Formula, System, Functional, Remark, Energy of the transition state relative to the neutral passivated site alone and NH3 in the gas [eV]
"unsaturated bond on a Ge atom bonded to three other Ge atoms, close to the interface of GeO₂ on Ge(001)", "0.9 Å into the Ge from interface 1, total charge 0, reaction: Ge-H + NH3 → Ge-NH2 + H2", DFT (r2SCAN), one path at one site in one model; a route with other bond changes is lower; an end point may not be fully relaxed; not checked against measurements, 2.24